First-principles data

compound & symmetry & system & theory & remark & result \\
\hline
Zn$_{3}$Se$_{2}$Te & #156 & - & revTPSS & - & calculated widest gap near the Fermi level 0.719 eV; calculated gap between filled and empty levels 0.719 eV \\
sodium nickel oxide & #14 & (010)-oriented surface, thickness t = 13.5 Å & r2SCAN+rVV10 & - & largest spin moment on one atom 1.470 μB \\
Ge$_{5}$Si$_{3}$ & #115 & P substitutional on Ge (site 3 of 3), 1 out of 20 & HSE06 & doubtful: the k-mesh, or the interpolation on it, may be too coarse & calculated widest gap near the Fermi level 0.810 eV \\
Sc$_{4}$FeZn$_{3}$ & #123 & (110)-oriented surface, thickness t = 9.1 Å & HSE06 & - & magnetic moment 0.09 μB per atom \\
RbBS2 & - & (11-20) film, about 8 Å thick, with Na for the outermost Rb & sX-LDA & - & calculated smallest direct gap 3.513 eV \\
CoPdSi$_{4}$ & #166 & neutral Pd vacancy, calculated in a cell of 24 atoms & HSE12 & - & density of states within about 0.4 eV of the Fermi level 0.171 states/eV per atom \\
aluminum diboride & #191 & Cu substitutional on Al, 1 out of 18 & LDA & doubtful: it includes the strain energy of another functional's geometry & substitution energy 0.76 eV \\
Zr$_{6}$C$_{4}$NO & #12 & - & HISS & - & calculated band gap 0.00 eV \\
2H-TaSe2 & P63/mmc & Sb substituting for Se, 25% Sb & rVV10 & - & density of states within about 0.4 eV of the Fermi level 0.632 states/eV per atom \\
W$_{5}$Ag$_{3}$ & #71 & - & PBEsol & - & bulk modulus 238 GPa \\
Hf5SSe8Te & Cm & sheet, 1 layer & vdW-DF2 & - & electron affinity 5.13 eV \\
Sc$_{2}$PdCu$_{2}$ & #139 & - & r²SCAN & - & formation energy -0.52 eV per atom \\